Calculated properties

Crystal	Space group	System	Functional	Remark	Result
zinc-blende GaAs	F-43m	Ga on As's site next to Ga on As's site, charge -2, atom: As with 4 Ga at 2.40 to 2.46 Å, 3.9 Å from the defect	r2SCAN ΔSCF	such values missed their lab check; one k-point can split like atoms by about 0.3 eV	As 3d core-level binding energy shift from the defect-free crystal -0.71 eV; initial-state component of the arsenic 3d XPS chemical shift, referenced to the defect-free host -0.69 eV; final-state contribution to the As 3d core-level shift relative to the perfect crystal -0.02 eV
Mo2C	Pbcn	N migration by the interstitial mechanism, at rest N takes a site of C and pushes that atom out, at the highest saddle for diffusion along [001], N next to 4 Mo	r2SCAN meta-GGA	-	Bader charge on N -1.29 e; N Bader volume 9.2 Å³
amorphous In-Zn oxide (In:Zn = 1:5)	-	Zn atom (bonded to 5 O at 2.02 to 2.27 Å), defect-free, quenched sample 5	r2SCAN meta-GGA	such values missed their lab check; a learned potential made the glass	C_Q(⁶⁷Zn) -14.6 MHz; η (EFG) 0.66
outward diffusion of P at the Co/Si-terminated CoSi2(110) surface	-	1.2 P atoms/nm², from its most stable site up to 2.15 Å deep to that on the surface	BEEF-vdW on rescaled rev-vdW-DF2 geometries	not checked against measurements; the saddle leads to a state with a displaced host atom; not the effective barrier, as the route passes a lower minimum that would trap the atom	E_TS − E_IS without zero-point energy 0.10 eV